{"compound": "unsupported (011) nanosheet comprising 8 cationic layers of orthorhombic Pca21-ZrO₂", "system": "polar axis: c, biaxial strain: +3%, adsorbates: none, face labels: by as-cut polarization", "method": "HSE06 on r2SCAN+rVV10 geometries", "remark": "not checked against measurements", "energy of the corresponding bulk at the same strain with respect to unstrained monoclinic (P21/c) bulk [meV per cation]": 125.5}
{"compound": "a free-standing (112) film of 8 cation layers cut from tetragonal (P42/nmc) Hf0.5Zr0.5O2", "system": "indexed on a 3.6 × 3.6 × 5.2 Å cell, Hf and Zr in alternate planes, at +1.5% biaxial strain, bare", "method": "r2SCAN on r2SCAN+rVV10 geometries", "remark": "not checked against measurements", "energy of the corresponding bulk at the same strain with respect to unstrained monoclinic (P21/c) bulk [meV per cation]": 122.5}